Simulation summary

According to r2SCAN meta-GGA, Pd2Si [P63/mmc] (on the lattice of Ni2Si) has a density of states within about 0.2 eV of the Fermi level of 0.299 states/eV per atom.
At the GGA-PBE level, tetragonal Ba₂RuMnBi₄ intermetallic [I-4m2] (+1.5% biaxial strain in the (001) plane) (remark: doubtful) shows a density of states within about 0.2 eV of the Fermi level of 1.097 states/eV per atom, an energy relative to the unstrained cell of 2.365 meV/atom and a mean in-plane stress, positive in tension of 0.912 GPa.
According to GGA-PBE, an isolated sheet of WSeTe (+3% uniaxial strain along a shortest lattice vector) has a density of states within about 0.2 eV of the Fermi level of 0.184 states/eV per atom, an energy relative to the unstrained cell of 5.597 meV/atom and a uniaxial stress, positive in tension of 1.907 N/m.
According to GGA-PBE, monoclinic Co₄NiIrCu₂ intermetallic [P2/m] has a density of states within about 0.2 eV of the Fermi level of 1.178 states/eV per atom, a spin polarisation near the Fermi level of -59.19 % and a largest spin moment on one atom of 1.768 μB.
According to DFT-LDA, orthorhombic Zr₄CN₃ [Cmmm] has a density of states within about 0.2 eV of the Fermi level of 0.273 states/eV per atom.
At the GGA-PBEsol level, monoclinic Co₂AgCu intermetallic [P2/m] (+1.5% biaxial strain in the (001) plane) shows a density of states within about 0.2 eV of the Fermi level of 1.087 states/eV per atom, a mean Fermi velocity of 2.872 10⁵ m/s, a spin polarisation near the Fermi level of -70.74 %, a largest spin moment on one atom of 1.692 μB, an energy relative to the unstrained cell of 6.125 meV/atom and a mean in-plane stress, positive in tension of 5.240 GPa.
According to GGA-PBEsol, trigonal In₂CuSn intermetallic [P3m1] has a density of states within about 0.2 eV of the Fermi level of 0.481 states/eV per atom and a mean Fermi velocity of 8.705 10⁵ m/s.
According to vdW-DF-C09, orthorhombic AgCu₂Al₃ intermetallic [Fmm2] has a density of states within about 0.2 eV of the Fermi level of 0.298 states/eV per atom.
At the RPBE+SOC level, NaMoS3 [Pm-3m] (at 1.5 GPa) shows a density of states within about 0.2 eV of the Fermi level of 0.515 states/eV per atom.
At the WC level, NiAs-type CrSb shows a density of states within about 0.2 eV of the Fermi level of 0.574 states/eV per atom, a mean Fermi velocity of 4.576 10⁵ m/s, a spin polarisation near the Fermi level of 31.18 % and a largest spin moment on one atom of 2.826 μB. Measurements on it find an ordered moment of 2.7 μB (hexagonal, for Cr, neutron diffraction).
At the rSCAN level, HfCoGa [P-62m] shows a density of states within about 0.2 eV of the Fermi level of 0.633 states/eV per atom.
At the rev-vdW-DF2 level, tetragonal rhenium molybdenum oxide (ReMoO₆) [P4/mmm] (+2% uniaxial strain along [100], other dimensions held) shows a density of states within about 0.2 eV of the Fermi level of 0.159 states/eV per atom.
According to GGA-PBEsol, trigonal MoRu₂Ir₂Al₄ intermetallic [P3m1] has a density of states within about 0.2 eV of the Fermi level of 0.766 states/eV per atom.
According to r2SCAN meta-GGA, cubic potassium tungsten chloride (K₂WCl₆) [Fm-3m] (-0.5% biaxial strain in the (001) plane) has a density of states within about 0.2 eV of the Fermi level of 1.144 states/eV per atom, an energy relative to the unstrained cell of 0.168 meV/atom and a mean in-plane stress, positive in tension of -0.132 GPa.
According to optB88-vdW, tetragonal copper sulfide (CuS) [P4₂/mmc] (-1.6% uniaxial strain along [100]) has a density of states within about 0.2 eV of the Fermi level of 0.404 states/eV per atom, a mean Fermi velocity of 5.943 10⁵ m/s, an energy relative to the unstrained cell of 1.319 meV/atom and a uniaxial stress, positive in tension of -1.377 GPa.
According to r2SCAN meta-GGA, Mo has a density of states within about 0.2 eV of the Fermi level of 0.575 states/eV per atom and a mean Fermi velocity of 8.242 10⁵ m/s.
At the GGA-PBE level, C40 TaGe₂ (-4.5% biaxial strain in the (10-10) plane, other dimensions held) shows a density of states within about 0.2 eV of the Fermi level of 0.341 states/eV per atom, an energy relative to the unstrained cell of 98.28 meV/atom and a mean in-plane stress, positive in tension of -23.72 GPa.
According to revTPSS, rhombohedral RuRh intermetallic [R-3m] (-0.75% biaxial strain in the (11-20) plane) (remark: doubtful: the average over energy may be far from the value at the Fermi level itself, and can even change the other way) has a density of states within about 0.2 eV of the Fermi level of 0.992 states/eV per atom.
According to DFT-LDA, trigonal ordered NbS₁.₅Se₀.₅ [P3m1] (+2% biaxial strain in the (0001) plane) has a density of states within about 0.2 eV of the Fermi level of 0.918 states/eV per atom.
At the r2SCAN meta-GGA level, trigonal Sn₃Ge₂C [P3m1] shows a density of states within about 0.2 eV of the Fermi level of 0.266 states/eV per atom.
According to GGA-PBEsol, rhombohedral zirconium tungsten titanium carbide (ZrW₃TiC₅) [R3m] has a density of states within about 0.2 eV of the Fermi level of 0.431 states/eV per atom.
According to r²SCAN+rVV10, monoclinic FePtPdNi intermetallic [P2/m] (+4.5% uniaxial strain along [100], other dimensions held) has a density of states within about 0.2 eV of the Fermi level of 0.765 states/eV per atom, a mean Fermi velocity of 3.661 10⁵ m/s, a spin polarisation near the Fermi level of -58.94 % and a largest spin moment on one atom of 3.334 μB.
According to r²SCAN+rVV10, orthorhombic AuTe₂I [Pmma] (remark: doubtful) has a density of states within about 0.2 eV of the Fermi level of 0.100 states/eV per atom.
According to SCAN, hexagonal tungsten carbide (WC) [P6₃mc] (on the lattice of WN) (remark: doubtful) has a density of states within about 0.2 eV of the Fermi level of 0.209 states/eV per atom.